Compound	Case	Theory	Remark	Result
Mg_6 cluster on the clean TaC(100) surface	lowest-energy geometry found, no chemical reaction with the support	PBEsol	the same calculation in r2SCAN+rVV10 missed its lab check; a larger cell may hold a lower, longer shape	E_b/n relative to isolated adatoms (positive = attractive) 0.67 eV; dissociation energy for loss of one atom as an isolated adatom 1.17 eV; energy per atom relative to the bulk metal -0.16 eV; average energy per atom needed to remove all atoms of the cluster from the surface to vacuum as free atoms 1.88 eV; fragmentation energy into adsorbed clusters of 4 and 2 atoms 1.06 eV; fragmentation energy into adsorbed clusters of 3 and 3 atoms 1.21 eV
a 4-atom In cluster on bare InP(110)	lowest form found, unreacted with the surface	rev-vdW-DF2	the same calculation in r2SCAN+rVV10 missed its lab check; the flat form isn't level	E_b/n relative to isolated adatoms (positive = attractive) 0.29 eV; dissociation energy for loss of one atom as an isolated adatom 0.51 eV; average energy per atom needed to remove all atoms of the cluster from the surface to vacuum as free atoms 2.27 eV; fragmentation energy into adsorbed clusters of 2 and 2 atoms 0.72 eV